Calculated properties

According to rev-vdW-DF2, a layer of atomic O on the (110) facet of W (10.5 × 10¹⁴ O atoms/cm²) (remark: this method missed its lab check on pure metals) has a mean adsorption energy per O atom, O taken from gaseous H2O minus H2, negative if exothermic of -1.77 eV.